SiH2Cl2 adsorbed on a free sheet of graphene, coverage 0.77 per nm², intact; r2SCAN+rVV10; nearest nonbonded approach of adsorbate Cl to surface C 3.56 Å; largest adsorption-induced change in Si-Cl bond length 0.002 Å; largest adsorption-induced change in Si-H bond length 0.000 Å